r²SCAN predicts that Ni2U (space group #227) has a magnetic moment per atom of 0.00 μ_B/atom. Experimentally, Ni2U (Laves phase, P63/mmc) has a saturation moment per atom of 0.0433 μB (5 K, from approach to saturation fit).
r²SCAN predicts that Al11Pd6Ca2 (space group #166) has a magnetic moment per atom of 0.00 μ_B/atom.
HSE gives Ra2LaPaO6 (space group C2/m) a magnetic moment per atom of 0.00 μ_B/atom.
r²SCAN predicts that Mo13UP9 (space group #187) (remark: the magnetic order is undecided) has a magnetic moment per atom of 0.08 μ_B/atom.
r2SCAN+rVV10 predicts that BaHgSe2 (space group Pa-3) has a magnetic moment per atom of 0.00 μ_B/atom.
GGA-PBE predicts that FeCo2 (space group Pnma) has a magnetic moment per atom of 2.05 μ_B/atom.
r2SCAN+U gives tavorite lithium vanadium fluorophosphate (remark: the magnetic order is undecided) a magnetic moment per atom of 0.25 μ_B/atom.
GGA-PBE predicts that Heusler LaAu2In (space group Fm-3m) has a magnetic moment per atom of 0.00 μ_B/atom.
GGA-PBE predicts that Be5B7 (space group #215) has a magnetic moment per atom of 0.00 μ_B/atom.
r2SCAN+U gives K2NiIrO6 (space group C2/c) a magnetic moment per atom of 0.00 μ_B/atom.
r2SCAN+rVV10 gives MnKO2 (space group #59) a magnetic moment per atom of 0.00 μ_B/atom.
r2SCAN+rVV10 gives tetragonal barium cyanamide a magnetic moment per atom of 0.00 μ_B/atom.